According to DFT-r2SCAN, Sc$_2$CuAgO$_4$ (C2/m) (at 4.5 GPa) has a conduction-band effective mass of 0.68 m_0. At the r2SCAN+D3(BJ) level, C$_{18}$H$_{14}$O$_2$Se$_2$ (P$\bar{1}$) (-1.5% isotropic strain within the (001) plane) (remark: doubtful) shows a conduction-band effective mass of 1.22 m_0. According to HSE06+D3(BJ), C$_{17}$H$_{10}$N$_5$O$_8$Te$_4$ (P$\bar{1}$) (remark: doubtful: the cell isn't fully relaxed) has a conduction-band effective mass of 2.88 m_0. According to MS2, HfSnO4 (P-4m2) has a conduction-band effective mass of 0.29 m_0.